DFT results

Experimentally, ZnS (F-43m) has a band gap of 3.6 eV (sphalerite, at Γ). Within GGA-PBE, zincblende ZnS is found to have a computed electronic band gap of 2.2 eV.